Calculated properties

According to rSCAN, In2Al8P5Sb2As3 in Cm (remark: doubtful: it includes the strain energy of another functional's geometry) has an energy of mixing ΔE_mix (reference states: In2Al8P5Sb5 and In2Al8P5As5, both in space group Cm) of 9.744 meV per atom.